Calculated properties

monoclinic La2Te4O11 [C2/c]
functional: HSE
high-frequency relative permittivity: 4.02
RI: 2.01
optical anisotropy Δn: 0.246
sub-bandgap reflectance: 0.112
α_el: 32.7 Å³ per formula unit

orthorhombic Cu2NaO2 [Pnma]
functional: HSE
high-frequency relative permittivity: 4.62
RI: 2.15
optical anisotropy Δn: 0.507
sub-bandgap reflectance: 0.133
α_el: 7.72 Å³ per formula unit

argyrodite Li6O5PCl
functional: r²SCAN
remark: has imaginary modes
high-frequency relative permittivity: 2.59
RI: 1.61
optical anisotropy Δn: 0.000
sub-bandgap reflectance: 0.055
α_el: 11.4 Å³ per formula unit
maximum polar-mode LO frequency ω_LO: 1094 cm-1

cubic SrCsCl3
functional: HSE
high-frequency relative permittivity: 2.45
RI: 1.56
optical anisotropy Δn: 0.000
sub-bandgap reflectance: 0.048
α_el: 13.8 Å³ per formula unit